Computed values

Calculations on antimony incorporated on the germanium sublattice in GeSn [P-3m1] (1 out of 18) with PBEsol yield a substitution energy of 0.27 eV.